First-principles data

Q: What does GGA-PBEsol give for a (100)-oriented intermetallic Ti5In2Bi surface (#139) (4.2 Å thick film)?
A: The γ_surf is 1.41 J/m2.